Computed values

With DFT (r2SCAN), we obtain for AuGaO2 (R-3m) an electron effective mass in the ab plane of 0.52 m_e and an effective electron mass in the c direction of 0.28 m_e.